{"formula": "ferroelectric orthorhombic hafnia", "case": "indium incorporated on the hafnium sublattice, 1 in 8", "xc": "PBEsol", "net spin magnetisation per cell [Bohr magnetons]": 0.999, "maximum local spin moment [Bohr magnetons]": 0.121}